## Cu2Te (Cmcm)
r2SCAN+D3(BJ) results
calculated band gap: 0.0 eV
lab value: Cu2Te (hexagonal): band gap = 1.1 eV (300 K, direct, uncertain)

## PbBa2(001) surface (Pnma), thickness t = 5.3 Å
rev-vdW-DF2 results
work function Φ: 1.9 eV

## Mn4FePtNi4 (P4mm)
PET-OMat-S (machine-learned potential) results
remark: doubtful: it relaxed to a cell whose proportions differ from the given one's by over 8%
lowest zone-center optical phonon frequency (negative if imaginary): 64.06 1/cm

## Cu2YLaS2Te2 (Pc)
HSE06 results
mean interatomic distance between yttrium and its 4 nearest neighbouring atoms: 2.853 Å
mean interatomic distance between lanthanum and its 4 nearest neighbouring atoms: 2.900 Å